DFT results

With rev-vdW-DF2, we obtain for PbCdCl4 (space group P2/m) an average distance from the Cl site to its 3 nearest neighbors of 2.789 Å.